[transition-state theory on r2SCAN+rVV10] single Ru adatom on Rh_1ML/Ru(0001) (pseudomorphic) (remark: not checked against measurements; the added element's arrangement is assumed): single-path hopping rate in the most favourable direction at 25 °C = 9.2e+08 s⁻¹, single-path hopping rate in the most favourable direction at 100 °C = 4.3e+09 s⁻¹, single-path hopping rate in the most favourable direction at 250 °C = 2.5e+10 s⁻¹, single-path hopping rate in the most favourable direction at 400 °C = 6.7e+10 s⁻¹
[transition-state theory on r2SCAN+rVV10 with PBEsol's prefactor] single Ni adatom on a pseudomorphic Ni monolayer on Cu(111) (remark: not checked against measurements; the added element's arrangement is assumed; only a scale, as the barrier is under 3 kT): single-path hopping rate in the most favourable direction at 250 °C = 1.5e+11 s⁻¹, single-path hopping rate in the most favourable direction at 400 °C = 2.9e+11 s⁻¹